According to r2SCAN, a two-dimensional (2D) nanosheet of Zr$_{2}$S$_{3}$Se (biaxial strain ε$_{∥}$ = -0.8%) has an E$_{vac}$ − E$_{CBM}$ of 5.74 eV. At the r2SCAN level, IrNi$_{3}$Si$_{4}$ [Pm] (remark: doubtful: it includes the strain energy of another functional's geometry) shows an E$_{form}$ of -0.54 eV atom⁻¹.